At the PET-MAD-S 1.6 (machine-learned potential) level, Zn2ZrO4 [Fd-3m] shows a Voigt–Reuss–Hill shear modulus of 52.13 GPa, a Young's modulus (Voigt–Reuss–Hill average) of 141.7 GPa, an elastic stiffness coefficient c11 of 203.1 GPa, an elastic stiffness coefficient c12 of 149.4 GPa, an elastic stiffness coefficient c44 of 81.11 GPa and a Hill-averaged Poisson ratio of 0.359.

According to DFT-PBEsol, Hg3Mg3Se5Te [P3m1] has a Voigt–Reuss–Hill shear modulus of 13.04 GPa, a Young's modulus (Voigt–Reuss–Hill average) of 35.78 GPa, an elastic stiffness coefficient c11 of 65.58 GPa, an elastic stiffness coefficient c12 of 40.95 GPa, an elastic stiffness coefficient c13 of 33.48 GPa and an elastic stiffness coefficient c33 of 72.07 GPa.

At the PET-MAD-S 1.6 (machine-learned potential) level, GaAlB2N4 [R3m, no. 160] shows a Voigt–Reuss–Hill shear modulus of 144.0 GPa, a Young's modulus (Voigt–Reuss–Hill average) of 365.1 GPa, an elastic stiffness coefficient c11 of 425.8 GPa, an elastic stiffness coefficient c12 of 192.5 GPa, an elastic stiffness coefficient c13 of 109.2 GPa and an elastic stiffness coefficient c33 of 705.8 GPa.

According to Stillinger-Weber (force field), ordered HgTe0.25S0.75 [P-43m, no. 215] has a Voigt–Reuss–Hill shear modulus of 20.74 GPa, a Young's modulus (Voigt–Reuss–Hill average) of 55.84 GPa, a maximum zone-centre phonon frequency ω_max of the modelled cell of 338.8 cm-1, an energy relative to the composition-weighted average of HgTe and HgS in their F-43m forms of 19.85 meV/atom, a Hill-averaged Poisson ratio of 0.346 and a polycrystalline longitudinal sound velocity of 3.346 km/s.

At the rVV10 level, Rh2Cl2I3Br [P1] shows a Voigt–Reuss–Hill shear modulus of 10.20 GPa, a Young's modulus (Voigt–Reuss–Hill average) of 26.73 GPa, a maximum zone-centre phonon frequency ω_max of the modelled cell of 266.9 cm-1, an energy relative to the composition-weighted average of RhClI2 and RhClBr2 in their C2/m forms of 1.042 meV/atom and a Hill-averaged Poisson ratio of 0.310.

At the SevenNet-l3i5 (machine-learned potential) level, MoWTi2Si4 [Pmm2, no. 25] shows a Voigt–Reuss–Hill shear modulus of 59.49 GPa, a Young's modulus (Voigt–Reuss–Hill average) of 159.6 GPa, a Hill-averaged Poisson ratio of 0.341, a polycrystalline longitudinal sound velocity of 6.033 km/s, a vt (polycrystal) of 2.961 km/s and a Debye temperature derived from elastic moduli of 402.1 K.

At the PET-OMat-S (machine-learned potential) level, LaIr2GeSi [I4mm, no. 107] shows a Voigt–Reuss–Hill shear modulus of 85.08 GPa, a Young's modulus (Voigt–Reuss–Hill average) of 210.5 GPa, an elastic stiffness coefficient c11 of 259.1 GPa, an elastic stiffness coefficient c12 of 103.9 GPa, an elastic stiffness coefficient c13 of 77.48 GPa and an elastic stiffness coefficient c33 of 187.5 GPa.

According to PET-OMAD-S (machine-learned potential), Ca3ZnN2O [P4/mmm] has a Voigt–Reuss–Hill shear modulus of 54.98 GPa, a Young's modulus (Voigt–Reuss–Hill average) of 137.1 GPa, an elastic stiffness coefficient c11 of 159.3 GPa, an elastic stiffness coefficient c12 of 45.89 GPa, an elastic stiffness coefficient c13 of 46.55 GPa and an elastic stiffness coefficient c33 of 226.9 GPa.

According to DFT-PBEsol, CsKS [R-3m, no. 166] has a Voigt–Reuss–Hill shear modulus of 7.66 GPa, a Young's modulus (Voigt–Reuss–Hill average) of 19.98 GPa, an elastic stiffness coefficient c11 of 25.91 GPa, an elastic stiffness coefficient c12 of 11.62 GPa and an elastic stiffness coefficient c13 of 13.17 GPa.

According to DFT-r2SCAN, K2CaGe2S4 [C2/m, no. 12] has a Voigt–Reuss–Hill shear modulus of 14.79 GPa, a Young's modulus (Voigt–Reuss–Hill average) of 37.88 GPa, a maximum zone-centre phonon frequency ω_max of the modelled cell of 336.0 cm-1, a Hill-averaged Poisson ratio of 0.280, a polycrystalline longitudinal sound velocity of 4.082 km/s and a vt (polycrystal) of 2.256 km/s.

According to PET-MAD-S 1.6 (machine-learned potential), KAg2SbCl6 [R-3] has a Voigt–Reuss–Hill shear modulus of 5.67 GPa, a Young's modulus (Voigt–Reuss–Hill average) of 15.08 GPa, an elastic stiffness coefficient c11 of 28.34 GPa, an elastic stiffness coefficient c12 of 13.77 GPa, an elastic stiffness coefficient c13 of 9.50 GPa and an elastic stiffness coefficient c33 of 17.19 GPa.

According to PET-OMAD-S (machine-learned potential), HfIn3N4 [Pm-3m, no. 221] has a Voigt–Reuss–Hill shear modulus of 93.46 GPa, a Young's modulus (Voigt–Reuss–Hill average) of 239.8 GPa, a maximum zone-centre phonon frequency ω_max of the modelled cell of 476.1 cm-1, an energy relative to the composition-weighted average of HfN and InN in their Fm-3m forms of 97.36 meV/atom, a Hill-averaged Poisson ratio of 0.283 and a polycrystalline longitudinal sound velocity of 5.664 km/s.